We ran RPBE + transition-state theory with r2SCAN vibrations on intermetallic Al6Re (space group Cmcm) (0.2 at.% excess Al) (remark: the same calculation in r2SCAN missed its lab check on diffusion in compounds; a lower path may exist; may depend on the cell's size) and found that its Arrhenius activation energy at 300 °C of the net-transport (not tracer) diffusivity of Re (along c) is 3.57 eV, its log10 of the net-transport (not tracer) diffusivity of Re in cm²/s at 100 °C (along c) is -50.9, its log10 of the net-transport (not tracer) diffusivity of Re in cm²/s at 300 °C (along c) is -34.0 and its log10 of the net-transport (not tracer) diffusivity of Re in cm²/s at 400 °C (along c) is -29.4.